Simulation summary

ordered ZnSe0.5Te0.5 (P-4m2, No. 115), under uniaxial strain of +3% in the [001] direction by PBEsol (remark: without LO-TO splitting) => highest optical phonon frequency at Γ 195 cm-1